Computed values

disordered RuO2 layer on Ru(0001), with 3.8 OH per nm² (a model of ruthenium's native oxide) versus amorphous SiO2 with 4.1 OH per nm², initial uptake of tricarbonyl(trimethylenemethane)ruthenium after the inhibitor butanethiol (100 Pa; a layer with a one-molecule gap in each cell wherever it stays), p_precursor = 10 Pa; transition-state theory on rev-vdW-DF2//r2SCAN+rVV10 (no better than guessing on published processes) (remark: this method missed its lab check on sticking probabilities; first steps on ideal surfaces, not a film's selectivity; one patch of a glass that a learned potential made; the limits are for a further step that takes 1 s or no time; the reference surface relaxed to a lower form; the slab has a lower form; this approach missed its lab check on selectivity; uptake on oxidised Ru is rough); lower limit of log10 of the uptake rate on oxidised Ru over that on SiO2 (150 °C): -15.9; lower limit of log10 of the uptake rate on oxidised Ru over that on SiO2 (250 °C): -13.0; lower limit of log10 of the uptake rate on oxidised Ru over that on SiO2 (350 °C): -10.8; upper limit of log10 of the uptake rate on oxidised Ru over that on SiO2 (150 °C): -13.5; upper limit of log10 of the uptake rate on oxidised Ru over that on SiO2 (250 °C): -8.7; upper limit of log10 of the uptake rate on oxidised Ru over that on SiO2 (350 °C): -5.2